First-principles data

r²SCAN gives the (0001) surface of BaCaGa4 (P6/mmm) a surface energy γ of 0.94 J/m^2. r²SCAN gives Sc5GeS4 (No. 87) a shear modulus of 63 GPa and a modulus of elasticity of 156 GPa. r²SCAN predicts that the (210) Ba2ZrNbO6 surface (No. 225) has a surface energy γ of 1.35 J/m^2. r2SCAN+rVV10 gives NaBaBi (No. 189) a net spin moment of 0.00 μ_B/atom. Meep, on r2SCAN+U with the gap of HSE06 predicts that columbite-type cadmium metavanadate has a wire-grid polarizer extinction ratio at 248 nm of 48.2 dB and a pass-axis transmittance of the wire grid at 248 nm of 40 %. Boltzmann equation in r2SCAN+U predicts that Ca2CuO3 (dicalcium cuprate) (No. 71) (remark: without scattering by spins) has a r2SCAN+U anisotropy ratio (max/min) of the lattice thermal conductivity at 300 K of 1.3, a smallest eigenvalue of the κ_lat tensor (r2SCAN+U, T = 300 K) of 8.74 W/mK and a Tr(κph)/3 at 300 K from the phonon Boltzmann equation at the r2SCAN+U level of 9.71 W/mK. Boltzmann equation in PET-MAD, on a structure that the potential relaxed and DFT didn't predicts that Sr2LaBiSc2Hf2O12 (Cc) (temperature: 300) has a direction-averaged lattice thermal conductivity at 300 K from the phonon BTE with a machine-learning interatomic potential of 1.21 W/mK, a lattice contribution to the thermal conductivity at 300 K, maximum over all directions (Boltzmann transport, machine-learnt potential) of 1.30 W/mK, a lattice thermal conductivity along the least conductive direction at 300 K (BTE, machine-learned potential) of 1.12 W/mK, a κL,max/κL,min at 300 K (MLIP, BTE) of 1.16, a MLIP-BTE average κ_lat at 300 K with no isotope scattering of 1.21 W/mK and an avg. phonon linewidth/frequency (300 K, BTE, ML potential) of 5.67 %. r2SCAN+U predicts that TiGeVO6 (No. 113) has a formation energy per atom of -2.55 eV atom⁻¹.